At the PBEsol level, the (110) face of B2 LiPd (d_slab = 8.3 Å) shows an average nearest-neighbor distance of 2.529 Å, a slab thickness between the outermost nuclei of 6.818 Å and a minimum distance between any two atoms of 2.496 Å.

At the PBE level, the (11-20) face of CuPt-ordered GaInSb2 (d_slab = 9.1 Å) shows an average nearest-neighbor distance of 2.731 Å, a slab thickness between the outermost nuclei of 7.748 Å and a minimum distance between any two atoms of 2.676 Å.

At the r2SCAN+D3(BJ) level, an atomically thin sheet of rhombohedral HgPbTe2 (R3m, No. 160) (2L) shows an average nearest-neighbor distance of 2.890 Å, a vertical distance between the top and bottom atoms of 13.87 Å and a mean layer spacing of 8.524 Å.

At the PBE level, the (110) face of tetragonal FeMnNi2 (P4/mmm, No. 123) (d_slab = 7.4 Å) shows an average nearest-neighbor distance of 2.467 Å, a slab thickness between the outermost nuclei of 6.115 Å and a minimum distance between any two atoms of 2.440 Å.

At the PBEsol level, the (010) face of monoclinic Al6NbTa (C2/m, No. 12) (d_slab = 3.8 Å) shows an average nearest-neighbor distance of 2.651 Å, a slab thickness between the outermost nuclei of 1.921 Å and a minimum distance between any two atoms of 2.623 Å.

According to PBEsol, the (110) face of beta-gallium nitride (d_slab = 8.0 Å) has an average nearest-neighbor distance of 1.902 Å, a slab thickness between the outermost nuclei of 6.440 Å and a minimum distance between any two atoms of 1.844 Å.

According to PBEsol, the (010) face of monoclinic Al2GaInSb4 (Cm, No. 8) (d_slab = 8.8 Å) has an average nearest-neighbor distance of 2.674 Å, a slab thickness between the outermost nuclei of 7.467 Å and a minimum distance between any two atoms of 2.629 Å.

At the PBEsol level, the (010) face of orthorhombic Pb5S4Se (Immm, No. 71) (d_slab = 5.9 Å) shows an average nearest-neighbor distance of 2.689 Å, a slab thickness between the outermost nuclei of 3.247 Å and a minimum distance between any two atoms of 2.662 Å.

According to PBEsol, the (11-20) face of rhombohedral GeHg2Li4Mg (R3m, No. 160) (d_slab = 11.4 Å) has an average nearest-neighbor distance of 2.704 Å, a slab thickness between the outermost nuclei of 9.450 Å and a minimum distance between any two atoms of 2.603 Å.

At the PBE level, the (001) face of cubic hafnium phosphide (Fm-3m, No. 225) (d_slab = 7.9 Å) shows an average nearest-neighbor distance of 2.532 Å, a slab thickness between the outermost nuclei of 5.581 Å and a minimum distance between any two atoms of 2.429 Å.

According to PBE+D3(BJ), an atomically thin sheet of 1T-hafnium diselenide (P-3m1, No. 164) (1L nanosheet) has an average nearest-neighbor distance of 2.672 Å, a vertical distance between the top and bottom atoms of 3.165 Å and a unit-cell parameter a of 3.729 Å.

At the PBEsol level, the (100) face of tetragonal Ir3Rh (I4/mmm, No. 139) (d_slab = 7.6 Å) shows an average nearest-neighbor distance of 2.628 Å, a slab thickness between the outermost nuclei of 5.655 Å and a minimum distance between any two atoms of 2.625 Å.

At the PBEsol level, the (100) surface of HfTiN (Pmn21) (4.7 Å film) shows an average nearest-neighbor distance of 2.011 Å, a slab thickness between the outermost nuclei of 3.048 Å and a minimum distance between any two atoms of 1.923 Å.

According to PBE, the (100) face of tetragonal lithium iron arsenide (P4/nmm, No. 129) (d_slab = 7.6 Å) has an average nearest-neighbor distance of 2.422 Å, a slab thickness between the outermost nuclei of 5.884 Å and a minimum distance between any two atoms of 2.322 Å.

At the PBEsol level, the (10-10) face of trigonal Be2GaTi3 (P-3m1, No. 164) (d_slab = 11.0 Å) shows an average nearest-neighbor distance of 2.467 Å, a slab thickness between the outermost nuclei of 9.815 Å and a minimum distance between any two atoms of 2.379 Å.

According to PBEsol, the (001) face of monoclinic AlGaO3 (C2/m, No. 12) (d_slab = 22.2 Å) has an average nearest-neighbor distance of 1.799 Å, a slab thickness between the outermost nuclei of 21.23 Å and a minimum distance between any two atoms of 1.739 Å.

According to PBE, a (010)-oriented film of HfSi2Ti (film thickness ~10 Å, plane indexed on the ordered lattice, Zr replacing the outermost Hf atoms) has an average nearest-neighbor distance of 2.522 Å, a vertical distance between the top and bottom atoms of 9.332 Å and a nearest-neighbour distance from a substitution site to the rest of the slab of 2.593 Å.

According to PBEsol, the (110) surface of Hf2VRh (P4/mmm) (6.8 Å film) has an average nearest-neighbor distance of 2.718 Å, a slab thickness between the outermost nuclei of 4.535 Å and a minimum distance between any two atoms of 2.646 Å.

At the PBEsol level, a (110)-oriented film of C2NbTa (t_film ≈ 11 Å, surface ∥ parent {100}_cubic, outermost Nb → W) shows an average nearest-neighbor distance of 2.148 Å, a vertical distance between the top and bottom atoms of 9.035 Å and a nearest-neighbour distance from a substitution site to the rest of the slab of 2.025 Å.

At the PBEsol level, the (100) face of tetragonal Fe2Si2Zr (I4/mmm, No. 139) (d_slab = 3.8 Å) (remark: doubtful) shows an average nearest-neighbor distance of 2.332 Å, a slab thickness between the outermost nuclei of 2.881 Å and a minimum distance between any two atoms of 2.274 Å.

At the PBEsol level, the (100) face of monoclinic InN2Sc (C2/m, No. 12) (d_slab = 14.5 Å) shows an average nearest-neighbor distance of 2.198 Å, a slab thickness between the outermost nuclei of 12.87 Å and a minimum distance between any two atoms of 2.070 Å.

At the PBE+D3(BJ) level, an atomically thin sheet of 2H-tantalum disulfide (1L nanosheet) shows an average nearest-neighbor distance of 2.472 Å, a vertical distance between the top and bottom atoms of 3.135 Å and a unit-cell parameter a of 3.312 Å.

According to PBEsol, the (11-20) face of trigonal FeMnNi (P3m1, No. 156) (d_slab = 6.1 Å) (remark: doubtful) has an average nearest-neighbor distance of 2.287 Å, a slab thickness between the outermost nuclei of 4.723 Å and a minimum distance between any two atoms of 2.238 Å.

According to PBEsol, the (100) surface of TiAl3-type Pd3In (I4/mmm) (6.1 Å film) has an average nearest-neighbor distance of 2.731 Å, a slab thickness between the outermost nuclei of 4.095 Å and a minimum distance between any two atoms of 2.712 Å.

According to PBEsol, the (100) face of monoclinic niobium diarsenide (C2/m, No. 12) (d_slab = 8.1 Å) has an average nearest-neighbor distance of 2.612 Å, a slab thickness between the outermost nuclei of 6.349 Å and a minimum distance between any two atoms of 2.565 Å.

At the PBE level, the (100) surface of CoNiSi2 (Pmn21) (4.8 Å film) shows an average nearest-neighbor distance of 2.244 Å, a slab thickness between the outermost nuclei of 3.059 Å and a minimum distance between any two atoms of 2.226 Å.

According to PBE, the (101) face of tetragonal BaMn2P2 (I4/mmm, No. 139) (d_slab = 3.6 Å) has an average nearest-neighbor distance of 2.430 Å, a slab thickness between the outermost nuclei of 2.413 Å and a minimum distance between any two atoms of 2.245 Å.

At the PBE level, the (11-20) surface of WC-type NbN (P-6m2) (5.9 Å film) shows an average nearest-neighbor distance of 2.115 Å, a slab thickness between the outermost nuclei of 4.228 Å and a minimum distance between any two atoms of 2.053 Å.

At the PBE level, the (100) surface of PtNiGeSi (Pmn21) (3.6 Å film) shows an average nearest-neighbor distance of 2.385 Å, a slab thickness between the outermost nuclei of 2.965 Å and a minimum distance between any two atoms of 2.342 Å.

According to PBEsol, the (001) surface of Ni3Sn4 (C2/m) (15.0 Å film) has an average nearest-neighbor distance of 2.547 Å, a slab thickness between the outermost nuclei of 13.13 Å and a minimum distance between any two atoms of 2.462 Å.

According to PBEsol, the (010) surface of ZrP2 (Pnma) (5.2 Å film) has an average nearest-neighbor distance of 2.338 Å, a slab thickness between the outermost nuclei of 3.874 Å and a minimum distance between any two atoms of 2.192 Å.

At the PBE level, the (0001) surface of β-Sn3N4 (P63/m) (3.5 Å film) shows an average nearest-neighbor distance of 2.031 Å, a slab thickness between the outermost nuclei of 3.030 Å and a minimum distance between any two atoms of 2.017 Å.